DFT results

At the DFT (PBEsol) level, Zr2TiRh3 in Immm (+4.5% uniaxial strain along [001], other dimensions held) shows a calculated bandgap energy of 0.00 eV. At the PET-OMat-S (machine-learned potential) level, SrPbGeSe4 in Ama2 shows an average volume per atom of 30.2 Å3/atom. At the DFT (PBEsol) level, Pd₂HfCd in Fm3̄m (remark: without LO-TO splitting) shows a maximum zone-center phonon frequency (no LO-TO splitting) of 165 cm⁻¹. At the MACE-MPA-0 (machine-learned potential) level, Ni₄RuCo₃Si₄ in P1̄ (-2% biaxial strain parallel to (100)) shows an average volume per atom of 11.0 Å3/atom.